First-principles data

[DFT-r2SCAN] tetragonal (P42/nmc) HfO2 with Y on 6.25% of the cation sites and Ta on 6.25% of the cation sites, stress-free, one quasi-random Hf28Y2Ta2O64 cell (remark: not checked against measurements; the tetragonal cell is distorted, and is tetragonal only on average): short lattice constant of the pseudocubic cell = 5.081 angstrom, b_pc (a_pc ≤ b_pc ≤ c_pc) = 5.084 angstrom, longest pseudocubic lattice parameter = 5.213 angstrom